amorphous InGaZnO4, O atom (neighbours Ga at 1.90 Å (which has 4 O), Ga at 1.91 Å (4 O), Zn at 2.06 Å (4 O); 2.42 Å from the defect) at interstitial H (charge 0; as H on metal; nearest metals Zn at 1.6 Å, In at 2.0 Å, Zn at 2.5 Å, Zn at 2.7 Å and Ga at 3.0 Å)
functional: r2SCAN
remark: a learned potential made the glass; the structure isn't a minimum in HSE06; this form is never the stable one in HSE06
A$_{iso}$(¹⁷O): -31.9 MHz
smallest-magnitude ¹⁷O A-tensor principal component: -10.8 MHz
¹⁷O hyperfine coupling A$_{yy}$ (intermediate-magnitude principal value): -10.9 MHz
¹⁷O HFC tensor principal value of greatest magnitude: -73.9 MHz

amorphous In$_2$O$_3$ (a-In$_2$O$_3$), O atom (neighbours In at 2.11 Å (which has 5 O), In at 2.19 Å (6 O), In at 2.31 Å (6 O), In at 2.37 Å (4 O); 3.1 Å from the defect) at an O vacancy (charge +1; the missing O was bonded to 4 In; nearest metals In at 2.0 Å, In at 2.3 Å, In at 2.4 Å, In at 2.8 Å and In at 4.0 Å)
functional: LAK on r²SCAN geometries
remark: not checked against measurements; a learned potential made the glass; it may ionize in a larger cell; this form is never the stable one in HSE06
A$_{iso}$(¹⁷O): -73.0 MHz
smallest-magnitude ¹⁷O A-tensor principal component: -59.0 MHz
¹⁷O hyperfine coupling A$_{yy}$ (intermediate-magnitude principal value): -59.0 MHz
¹⁷O HFC tensor principal value of greatest magnitude: -102 MHz

a-InGaZnO (In:Ga:Zn = 1:2:1), O atom (neighbours Ga at 1.91 Å (which has 3 O), Zn at 1.97 Å (4 O), Zn at 2.04 Å (4 O), In at 2.47 Å (6 O); 3.07 Å from the defect) at an O vacancy (charge +1; the missing O was bonded to 1 In and 2 Ga; nearest metals Ga at 1.6 Å, Ga at 2.8 Å, In at 2.8 Å, In at 2.9 Å and Zn at 3.2 Å)
functional: r2SCAN
remark: not checked against measurements; a learned potential made the glass; this form is never the stable one in HSE06
A$_{iso}$(¹⁷O): -45.3 MHz
smallest-magnitude ¹⁷O A-tensor principal component: -34.7 MHz
¹⁷O hyperfine coupling A$_{yy}$ (intermediate-magnitude principal value): -35.0 MHz
¹⁷O HFC tensor principal value of greatest magnitude: -66.3 MHz

amorphous In-Ga-Zn oxide (In:Ga:Zn = 4:1:1), O atom (neighbours In at 2.08 Å (which has 4 O), In at 2.11 Å (6 O), Zn at 2.11 Å (4 O), In at 2.25 Å (6 O); 2.93 Å from the defect) at an O vacancy holding one H (charge 0; as H on metal; the missing O was bonded to 3 In and 1 Ga; nearest metals In at 1.8 Å, In at 1.9 Å, In at 2.5 Å, In at 3.3 Å and In at 3.4 Å)
functional: r2SCAN
remark: not checked against measurements; a learned potential made the glass; it may ionize in a larger cell; this form is never the stable one in HSE06
A$_{iso}$(¹⁷O): -65.0 MHz
smallest-magnitude ¹⁷O A-tensor principal component: -50.0 MHz
¹⁷O hyperfine coupling A$_{yy}$ (intermediate-magnitude principal value): -50.0 MHz
¹⁷O HFC tensor principal value of greatest magnitude: -96.0 MHz

amorphous In-Ga-Zn oxide (In:Ga:Zn = 1:1:2), O atom (neighbours Ga at 1.81 Å (which has 3 O), Zn at 1.99 Å (4 O), In at 2.10 Å (6 O); 2.8 Å from the defect) at an O vacancy (charge +1; the missing O was bonded to 2 Ga and 1 Zn; nearest metals Ga at 1.5 Å, Ga at 1.8 Å, Zn at 2.0 Å, In at 3.2 Å and Zn at 3.2 Å)
functional: HSE06 on r²SCAN geometries
remark: not checked against measurements; a learned potential made the glass; the structure isn't a minimum in HSE06; this form is never the stable one in HSE06
A$_{iso}$(¹⁷O): -20.2 MHz
smallest-magnitude ¹⁷O A-tensor principal component: -8.9 MHz
¹⁷O hyperfine coupling A$_{yy}$ (intermediate-magnitude principal value): -9.7 MHz
¹⁷O HFC tensor principal value of greatest magnitude: -41.9 MHz

a-InGaZnO (In:Ga:Zn = 1:3:2), O atom (neighbours Ga at 1.83 Å (which has 4 O), Zn at 1.97 Å (4 O), In at 2.16 Å (4 O); 4.45 Å from the defect) at an O vacancy holding one H (charge 0; as H on metal; the missing O was bonded to 1 In, 1 Ga and 2 Zn; nearest metals Ga at 1.6 Å, Zn at 1.9 Å, In at 2.6 Å, Zn at 2.6 Å and Zn at 3.6 Å)
functional: r2SCAN
remark: not checked against measurements; a learned potential made the glass; it may ionize in a larger cell; this form is never the stable one in HSE06
A$_{iso}$(¹⁷O): -80.0 MHz
smallest-magnitude ¹⁷O A-tensor principal component: -68.0 MHz
¹⁷O hyperfine coupling A$_{yy}$ (intermediate-magnitude principal value): -69.0 MHz
¹⁷O HFC tensor principal value of greatest magnitude: -101 MHz

a-InGaZnO (In:Ga:Zn = 5:1:3), O atom (neighbours Zn at 1.91 Å (which has 4 O), In at 2.06 Å (3 O), In at 2.16 Å (6 O), Zn at 2.21 Å (5 O); 3.43 Å from the defect) at an O vacancy holding one H (charge 0; as H on metal; the missing O was bonded to 2 In, 1 Ga and 1 Zn; nearest metals Ga at 2.0 Å, In at 2.1 Å, In at 2.2 Å, Zn at 2.4 Å and In at 3.4 Å)
functional: HSE06 on r²SCAN geometries
remark: not checked against measurements; a learned potential made the glass; this form is never the stable one in HSE06
A$_{iso}$(¹⁷O): -25.4 MHz
smallest-magnitude ¹⁷O A-tensor principal component: -15.2 MHz
¹⁷O hyperfine coupling A$_{yy}$ (intermediate-magnitude principal value): -15.5 MHz
¹⁷O HFC tensor principal value of greatest magnitude: -45.5 MHz

amorphous Ga-Zn oxide (Ga:Zn = 5:1), O atom (neighbours Ga at 1.80 Å (which has 4 O), Ga at 1.83 Å (3 O); 2.72 Å from the defect) at an O vacancy holding one H (charge 0; as H on metal; the missing O was bonded to 3 Ga; nearest metals Ga at 1.7 Å, Ga at 1.9 Å, Ga at 2.1 Å, Ga at 3.4 Å and Ga at 3.5 Å)
functional: HSE06 on r²SCAN geometries
remark: not checked against measurements; a learned potential made the glass; it may ionize in a larger cell; this form is never the stable one in HSE06
A$_{iso}$(¹⁷O): -132 MHz
smallest-magnitude ¹⁷O A-tensor principal component: -116 MHz
¹⁷O hyperfine coupling A$_{yy}$ (intermediate-magnitude principal value): -117 MHz
¹⁷O HFC tensor principal value of greatest magnitude: -162 MHz

a-InGaZnO (In:Ga:Zn = 2:1:1), O atom (neighbours In at 2.09 Å (which has 5 O), Ga at 2.11 Å (5 O), In at 2.28 Å (5 O), In at 2.31 Å (6 O); 2.58 Å from the defect) at an O vacancy (charge +1; the missing O was bonded to 3 In and 1 Ga; nearest metals In at 1.9 Å, In at 2.0 Å, Ga at 2.4 Å, In at 2.8 Å and Zn at 3.3 Å)
functional: r2SCAN
remark: not checked against measurements; a learned potential made the glass; it may ionize in a larger cell; this form is never the stable one in HSE06
A$_{iso}$(¹⁷O): -68.4 MHz
smallest-magnitude ¹⁷O A-tensor principal component: -59.7 MHz
¹⁷O hyperfine coupling A$_{yy}$ (intermediate-magnitude principal value): -59.9 MHz
¹⁷O HFC tensor principal value of greatest magnitude: -85.5 MHz

amorphous oxide of Ga and Zn in the atomic ratio 1:2, O atom (neighbours Ga at 1.87 Å (which has 4 O), Ga at 1.89 Å (4 O), Zn at 2.01 Å (3 O); 2.61 Å from the defect) at an O vacancy (charge +1; the missing O was bonded to 4 Zn; nearest metals Zn at 1.8 Å, Zn at 2.4 Å, Zn at 2.5 Å, Zn at 2.5 Å and Ga at 3.2 Å)
functional: r2SCAN
remark: not checked against measurements; a learned potential made the glass; this form is never the stable one in HSE06
A$_{iso}$(¹⁷O): -79.2 MHz
smallest-magnitude ¹⁷O A-tensor principal component: -71.9 MHz
¹⁷O hyperfine coupling A$_{yy}$ (intermediate-magnitude principal value): -72.0 MHz
¹⁷O HFC tensor principal value of greatest magnitude: -93.8 MHz

amorphous In-Ga-Zn oxide (In:Ga:Zn = 5:1:6), O atom (neighbours Ga at 1.88 Å (which has 4 O), Zn at 1.95 Å (3 O), Zn at 2.10 Å (5 O), In at 2.14 Å (5 O); 2.62 Å from the defect) at an O vacancy (charge +1; the missing O was bonded to 1 In, 1 Ga and 2 Zn; nearest metals Zn at 1.8 Å, Zn at 1.8 Å, In at 2.6 Å, Ga at 2.9 Å and Zn at 3.5 Å)
functional: HSE06 on r²SCAN geometries
remark: not checked against measurements; a learned potential made the glass; it may ionize in a larger cell; this form is never the stable one in HSE06
A$_{iso}$(¹⁷O): -59.7 MHz
smallest-magnitude ¹⁷O A-tensor principal component: -51.7 MHz
¹⁷O hyperfine coupling A$_{yy}$ (intermediate-magnitude principal value): -52.3 MHz
¹⁷O HFC tensor principal value of greatest magnitude: -75.1 MHz

amorphous oxide of In and Zn in the atomic ratio 2:1, O atom (neighbours In at 2.07 Å (which has 3 O), In at 2.09 Å (4 O), In at 2.20 Å (6 O); 2.14 Å from the defect) at an O vacancy (charge +1; the missing O was bonded to 2 In and 2 Zn; nearest metals In at 1.8 Å, Zn at 2.3 Å, Zn at 2.6 Å, In at 2.6 Å and Zn at 3.3 Å)
functional: HSE06 on r²SCAN geometries
remark: not checked against measurements; a learned potential made the glass; it may ionize in a larger cell; this form is never the stable one in HSE06
A$_{iso}$(¹⁷O): -71.0 MHz
smallest-magnitude ¹⁷O A-tensor principal component: -54.0 MHz
¹⁷O hyperfine coupling A$_{yy}$ (intermediate-magnitude principal value): -55.0 MHz
¹⁷O HFC tensor principal value of greatest magnitude: -104 MHz

amorphous oxide of In and Ga in the atomic ratio 1:1, O atom (neighbours Ga at 1.83 Å (which has 3 O), In at 2.35 Å (7 O), In at 2.38 Å (7 O), In at 2.45 Å (6 O); 2.94 Å from the defect) at an O vacancy (charge +1; the missing O was bonded to 1 In and 2 Ga; nearest metals Ga at 1.7 Å, Ga at 1.8 Å, In at 2.5 Å, In at 3.5 Å and In at 3.8 Å)
functional: HSE06 on r²SCAN geometries
remark: not checked against measurements; a learned potential made the glass; this form is never the stable one in HSE06
A$_{iso}$(¹⁷O): -36.2 MHz
smallest-magnitude ¹⁷O A-tensor principal component: -14.2 MHz
¹⁷O hyperfine coupling A$_{yy}$ (intermediate-magnitude principal value): -14.4 MHz
¹⁷O HFC tensor principal value of greatest magnitude: -80.0 MHz

amorphous Ga$_2$O$_3$ (a-Ga$_2$O$_3$), O atom (neighbours Ga at 1.80 Å (which has 4 O), Ga at 1.89 Å (4 O), Ga at 2.22 Å (4 O); 2.21 Å from the defect) at an O vacancy (charge +1; the missing O was bonded to 3 Ga; nearest metals Ga at 1.5 Å, Ga at 1.8 Å, Ga at 2.3 Å, Ga at 3.2 Å and Ga at 3.3 Å)
functional: LAK on r²SCAN geometries
remark: not checked against measurements; a learned potential made the glass; this form is never the stable one in HSE06
A$_{iso}$(¹⁷O): -58.1 MHz
smallest-magnitude ¹⁷O A-tensor principal component: -46.5 MHz
¹⁷O hyperfine coupling A$_{yy}$ (intermediate-magnitude principal value): -47.1 MHz
¹⁷O HFC tensor principal value of greatest magnitude: -80.6 MHz

a-InGaZnO (In:Ga:Zn = 10:1:1), O atom (neighbours In at 2.09 Å (which has 3 O), In at 2.20 Å (5 O), In at 2.27 Å (6 O), In at 2.31 Å (6 O); 3.32 Å from the defect) at an O vacancy (charge +1; the missing O was bonded to 3 In; nearest metals In at 1.7 Å, In at 2.1 Å, In at 2.7 Å, In at 3.0 Å and In at 3.5 Å)
functional: r2SCAN
remark: not checked against measurements; a learned potential made the glass; the structure isn't a minimum in HSE06; this form is never the stable one in HSE06
A$_{iso}$(¹⁷O): -34.6 MHz
smallest-magnitude ¹⁷O A-tensor principal component: -22.8 MHz
¹⁷O hyperfine coupling A$_{yy}$ (intermediate-magnitude principal value): -23.0 MHz
¹⁷O HFC tensor principal value of greatest magnitude: -58.0 MHz

amorphous In-Ga-Zn oxide (In:Ga:Zn = 1:3:6), O atom (neighbours Zn at 1.91 Å (which has 4 O), Zn at 1.97 Å (4 O), Ga at 2.00 Å (5 O), Zn at 2.35 Å (5 O); 2.4 Å from the defect) at interstitial H (charge 0; as H on metal; nearest metals Ga at 1.8 Å, Ga at 2.5 Å, Zn at 2.7 Å, Zn at 3.1 Å and Zn at 3.3 Å)
functional: r2SCAN
remark: a learned potential made the glass; this form is never the stable one in HSE06
A$_{iso}$(¹⁷O): -16.1 MHz
smallest-magnitude ¹⁷O A-tensor principal component: 7.8 MHz
¹⁷O hyperfine coupling A$_{yy}$ (intermediate-magnitude principal value): 8.0 MHz
¹⁷O HFC tensor principal value of greatest magnitude: -64.0 MHz